| Compound | Symmetry | System | Functional | Remark | Result |
|---|---|---|---|---|---|
| the gas-phase dissociative ionization e⁻ + GeH3F → GeH2F⁺ + H + 2 e⁻ | - | - | CCSD(T)//ωB97X-D3(BJ) | not checked against measurements | thermodynamic threshold (T = 0 K) 11.86 eV |
| dissociation of an isolated SiF3(OCH2CF3) molecule into SiF2(OCH2CF3) and F⁻ upon capture of a free electron | - | - | PBE0-D3(BJ)//ωB97X-D3(BJ) | not checked against measurements | thermodynamic threshold (T = 0 K) 3.50 eV |
| wurtzite Al0.67Sc0.33N carrying Hf on the cation sublattice at 4.17% site occupancy and C on the anion sublattice at 4.17% site occupancy | - | no applied stress, one SQS realization with cell contents Al30Sc16Hf2C2N46 | PBEsol | not checked against measurements | cell length a 3.311 Å; unit-cell edge c 4.915 Å |
| clean Si(001)-(2×1) under −1.5% biaxial strain | - | reaction SiH2Cl2(g) → SiHCl2* + H* (dissociative adsorption) at the two atoms of one dimer (bare Si and bare Si), 2.29 nm² supercell | transition-state theory on HSE06-D3(BJ)//r2SCAN+rVV10 | r2SCAN+rVV10 missed its lab check on barriers | log10 k (s⁻¹) for barrier crossing from the adsorbed state, 800 °C 10.5; log10 k (s⁻¹) for barrier crossing from the adsorbed state, 1000 °C 10.7 |
| gaseous BiI3 | - | name: bismuth triiodide | PBE0-D3(BJ)//ωB97X-D3(BJ) | not checked against measurements; probably a little low, as the bonds to iodine come out too short | vertical electron affinity (VEA) 1.74 eV; vertical electron detachment energy of the anion 3.54 eV |
| pentatitanium trisilicide | P63/mcm, No. 193 | random vacancies on the Si sublattice, Si-site fraction 17%, overall site fraction 6.2/100 | PBEsol | - | minimum interatomic distance r_min for Si-Si pairs 2.77 Å; closest Si···Ti contact 2.47 Å; minimum interatomic distance r_min for Ti-Ti pairs 2.40 Å |
| V_O defect in the interface region of a-Al2O3 on a-InGaZn4O7 | - | 5.1 Å into the amorphous Al2O3 from interface 2, total charge +1, reaction: H in the O vacancy → the vacancy + H on a nearby anion | r2SCAN | one path at one site in one model; may include a change elsewhere in the stack; only H's modes are counted; not checked against measurements | ΔE_ZPE‡ (forward, H) -0.083 eV; zero-point energy correction to the forward activation energy, with deuterium -0.059 eV; zero-point correction to the reverse barrier with hydrogen -0.164 eV; ΔE_ZPE,rev (D) -0.116 eV; zero-point energy correction to the reaction energy, with hydrogen 0.080 eV; reaction-energy shift from zero-point motion for ²H 0.057 eV |
| gas-phase dissociation HfCp2(OH)⁺ → HfCp(OH)⁺ + Cp | - | - | ωB97M-V//ωB97X-D3(BJ) | not checked against measurements | fragmentation energy at 0 K 4.97 eV |
| clean Mo(110) | - | reaction [C4H9O3P]H* + Hf(NMe2)4 → [C4H9O3P]Hf(NMe2)3* + HNMe2 (Hf(NMe2)4 = tetrakis(dimethylamido)hafnium) at a full inhibitor layer of butylphosphonic acid (bound by BuPO3H2 → PC4H10O3* + ½ H2; 5.9 per nm²), less one molecule per cell,, surface cell area 1.54 nm² | r2SCAN+rVV10 | not checked against measurements; a structure isn't fully relaxed; from a constrained structure, not a true saddle; the reference layer relaxed to a lower form | ETS − E(separated reactants) 3.63 eV; reaction barrier from the adsorbed state 4.27 eV |
| Si(001)-(2×1) with H on the surrounding sites and one C atom in the nearest non-bonded equivalent top-layer site | - | reaction SiH2Cl2(g) → SiH2Cl* + Cl* (dissociative adsorption) at the two atoms of one dimer (bare Si and bare Si), 2.36 nm² supercell | transition-state theory on HSE06-D3(BJ)//r2SCAN+rVV10 with a ωB97M-V cluster correction | r2SCAN+rVV10 missed its lab check on barriers | log₁₀ of the rate of crossing the barrier from the gas, per free site, in s⁻¹, at p = 1 Torr and T = 400 °C 3.6; log₁₀ of the rate of crossing the barrier from the gas, per free site, in s⁻¹, at p = 1 Torr and T = 600 °C 3.2; log₁₀ of the rate of crossing the barrier from the gas, per free site, in s⁻¹, at p = 1 Torr and T = 800 °C 2.9; log₁₀ of the rate of crossing the barrier from the gas, per free site, in s⁻¹, at p = 1 Torr and T = 1000 °C 2.8; log10 k (s⁻¹) for barrier crossing from the adsorbed state, 400 °C 10.4; log10 k (s⁻¹) for barrier crossing from the adsorbed state, 600 °C 10.7 |
| Al6Re | Cmcm | interstitial Re | RPBE + dilute-defect thermodynamics | not checked against measurements; a host atom left its site as it relaxed; may depend on the cell's size | effective defect formation energy in the stoichiometric compound at low temperature 2.67 eV |
| amorphous 4:2:3 indium-gallium-zinc oxide | - | Zn atom (neighbours O at 1.85, 1.90 and 1.95 Å; nearest metal Zn at 3.03 Å; 2.69 Å from the defect) at an O vacancy (charge +2; the missing O was bonded to 2 In, 1 Ga and 1 Zn; nearest metals Ga at 2.1 Å, In at 2.4 Å, In at 2.5 Å, Zn at 2.7 Å and In at 3.0 Å) | r2SCAN | not checked against measurements; a learned potential made the glass; without the cell's charged background, about 0.2 eV higher per unit of positive charge; with the core hole its sign may differ | Zn 1s binding energy shift without final-state effects, relative to the Zn average in the defect-free film 0.57 eV; initial-state ΔBE(Zn 1s) vs. the same atom without the defect 0.62 eV |